Simulation summary

| compound | system | method | remark | initial-state O 1s core-level binding energy shift relative to the O average in the defect-free film [eV] | O 1s BE shift (initial state only, same atom, defective minus pristine) [eV] |
|---|---|---|---|---|---|
| low-density non-crystalline InGaZnO4 (mass density 5.53 g/cm³) | O atom (bonded to 1 Ga and 2 Zn; 3.63 Å from the defect) at an O vacancy (charge +2; the missing O was bonded to 2 Ga and 2 Zn; nearest metals Zn at 2.1 Å, Ga at 2.3 Å, Ga at 2.4 Å, Zn at 2.4 Å and Ga at 2.9 Å) | DFT (r2SCAN) | not checked against measurements; a learned potential made the glass; without the cell's charged background, about 0.2 eV higher per unit of positive charge; with the core hole its sign may differ | 0.21 | 0.13 |